DFT results

Calculations on the O self-interstitial (O_i) in K2Na4Be2O5 (P4_2/mnm) with r2SCAN with HSE06 band edges (remark: further charges may be stable) yield a zero-phonon line (ZPL) for hole capture at q = -2 of 2.49 eV, a relaxation energy E_rel (hole capture, initial charge -2) of 0.74 eV, an average phonon energy ⟨ħω⟩ for hole trapping at a defect of charge -2 of 55 meV, a lower bound on the Huang–Rhys factor S for hole capture in charge state -2 of 13.3, a classical energy barrier for hole capture by multiphonon emission at charge -2 of 1.04 eV and a free-to-bound emission peak (radiative hole capture, initial q = -2) of 1.75 eV. Calculations on F on the O site (F_O) in O-form P2O5 (Wyckoff site 16b, x = 0.08, y = 0.31, z = 0.02, growth conditions minimizing the defect formation energy) with r2SCAN with HSE06 band edges yield a ΔHf (EF = E_VBM + Eg/2) of 0.86 eV.